Calculated properties

- PtV2(001) (Fmmm), 5.9 Å thick film: LDA (VWN) theoretical E_gap 0.00 eV
- WNb5C2N4 (Imm2), Ti at the Nb position (Ti_Nb) (site 1 of 3), 1 of 10 replaced: HSE energy of substitution -0.05 eV
- BeSr3N2O (P4/mmm): BEEF-vdW electron effective mass 0.32 mₑ
- SnGe3 (R3m): r²SCAN cell length a 4.181 angstrom, cell parameter along the c axis 40.99 angstrom
- AsPN2F4 (Cm): DFT-LDA E_f -1.54 eV per atom
- Ca2SnO4 (Pbam), W substituting for Sn, 1 in 4: r²SCAN (remark: doubtful) total spin moment per cell 0.000 Bohr magnetons, highest spin moment of any atom 0.012 Bohr magnetons
- AlCuSeS (Cc): PBEsol+D3(BJ) (remark: doubtful: it includes the strain energy of another functional's geometry) E_f -0.68 eV per atom
- AlPt8(100) (I4/mmm), 4.1 Å thick film: HSEsol work function 5.26 eV